Computed values

With r2SCAN+rVV10 with HSE06 band edges, we obtain for an interstitial copper atom (Cu_i) in orthorhombic Sb2Se3 (remark: a lower state may be missing) a lowest stable net charge of -1 e.
Calculations on monoclinic (P21/c) ZrO2 with Ho on 12.5% of the cation sites and compensating vacancies on 3.12% of the O sites (stress-free, one quasi-random Zr28Ho4O62 cell) with DFT (LDA) (remark: not checked against measurements) yield a mean optical dielectric constant of 5.12.
With r2SCAN+rVV10, we obtain for a substitutional lithium impurity at the aluminum site (LiAl) in B3 AlSb a nearest-neighbour Li–Sb distance, charge state -1 of 2.59 angstrom and a displacement of Li from the lattice site in charge state -1 of 0.10 angstrom.
Calculations on polar o-HfO2 with 6.25% of the cations replaced by Mg and 3.12% of the O sites left vacant as compensation ((111) film, +2% biaxial strain, Hf30Mg2O62 SQS cell, homogeneous polarization switching via the tetragonal phase) with HSE06 on r2SCAN+rVV10 geometries (remark: the tetragonal structure is distorted) yield a calculated energy band gap (at the transition state) of 5.77 eV.
Calculations on a substitutional vanadium impurity at the germanium site in rutile GeO2 (P42/mnm, tetragonal) (overall spin moment 1 μB when the defect charge is 0, 2 μB when it is -1) with DD-r2SCAN (remark: such values missed their lab check) yield a vertical transition energy for radiative electron capture, initial charge state 0 of 1.09 eV, a vertical optical transition energy for electron ionization at q = -1 of 2.98 eV, a vertical photoluminescence energy for hole capture at charge -1 of 2.02 eV and a vertical valence-band-to-defect transition energy, initial charge 0 of 3.91 eV.
With HSE06 on r2SCAN+rVV10 geometries, we obtain for polar o-HfO2 with 6.25% of the cations replaced by Sc and 1.56% of the O sites left vacant as compensation (film constrained in plane to the (111) net of the polar phase, biaxially strained by -3%, own lowest-energy orientation, alloy modeled by one Hf30Sc2O63 SQS) (remark: not checked against measurements) a calculated energy band gap (counting any defect levels) of 4.98 eV.
Calculations on one NH3 molecule in amorphous GeS2 (at one cell's lowest site, centred 2.14 Å from the nearest atom of the undisturbed glass, closest contact N to Ge 1.99 Å) with r2SCAN+rVV10 (remark: not checked against measurements; a learned potential made the glass; bonds of the glass change) yield a dissolution energy (referenced to the free gas, negative if favorable) of -0.95 eV and an E_sol(with ZPE) − E_sol(without ZPE) of 0.13 eV.
With r2SCAN with a full core hole, we obtain for an O atom (neighbours Ga at 1.83 Å (which has 4 O), In at 2.03 Å (5 O), In at 2.24 Å (6 O)) in amorphous In-Ga oxide (In:Ga = 1:1) (defect-free, quenched sample 5, 1 eV broadening, energy scale calibrated to ZnO's measured peak) (remark: not checked against measurements; a learned potential made the glass) an O K-edge absorption intensity at the top of peak 1 of 2 (as a cross section) of 1.11 Mb and an O K-edge XAS intensity at the top of peak 2 of 2 (as a cross section) of 0.45 Mb.
With PBE0-D3(BJ)/SMD//B3LYP-D4, we obtain for the aqueous cleavage of the Ti-N bond of Ti(OH)3-NHTi(OH)3 (a cluster model of the oxidised surface of a nitride of Ti) by oxalic acid (with 3 extra explicit water molecules and 1 M etchant, route where the new group first attaches to the metal) (remark: this method missed its lab check; includes the metal's uptake of water; the metal may hold too few waters; forms with a further bridge, which can be much lower, were left out) a free energy of the pre-reaction complex with respect to the isolated reactants at 25 °C of -44.7 kJ mol⁻¹, a Gibbs free energy change at 25 °C from the separated reactants to transition state 1 (Ti-O bond-forming step) of -25.4 kJ mol⁻¹, a ΔG(INT1) at 25 °C relative to separated reactants (scissile bond intact, incoming non-water ligand coordinated to the metal) of -50.6 kJ mol⁻¹, a ΔG(IM2) relative to isolated reactants (bond unbroken, new metal-bound group other than H₂O, T = 25 °C) of -77.0 kJ mol⁻¹ and a free energy at 25 °C of the third activated complex (cleavage of the Ti-N bond) with the separated reactants taken as zero of -51.2 kJ mol⁻¹.
With HSE06-D3(BJ)//r2SCAN+rVV10, we obtain for the etch step (*N)SiF3 + SF4(g) → *N(SF3) + SiF4(g) (SF4 breaking the last Si-N back bond; once the site has reacted with 2 HF; the site also has a dative bond) on β-Si3N4(0001) with surface group densities of 6.0 nm⁻² for NH2 and 6.0 nm⁻² for NH (1.50 nm² supercell) (remark: the reference surface relaxed to a lower form) a calculated initial thin-slab band gap including surface states of 4.61 eV, a slab HOMO energy vs. vacuum before the reaction step of -5.58 eV and an energy of the lowest unoccupied state of the initial slab, referenced to vacuum of -0.98 eV.
Calculations on the titanium-lithium pair (TiGa–LiGa) in beta-Ga2O3 (C2/m, monoclinic) (charge 0, spin 1/2, on the Ga site with 4 O at a mean 1.84 Å and the Ga site with 6 O at a mean 2.00 Å, about C1 symmetry, nucleus: Ga with 6 O at 1.92 to 2.08 Å, 2.01 Å from the atom with the most spin) with DD-PBE0 on HSE06 geometries (remark: the sign means little, as η is near 1) yield a ⁶⁹Ga nuclear quadrupole coupling eQV_zz/h of -9.52 MHz.
With LAK on r2SCAN geometries, we obtain for a Zn atom (bonded to 4 O at 1.94 to 2.03 Å) in amorphous indium zinc oxide with an atomic In:Zn ratio of 2:1 (defect-free quenched configuration #8) (remark: such values missed their lab check; a learned potential made the glass) a ⁶⁷Zn C_Q of -21.9 MHz.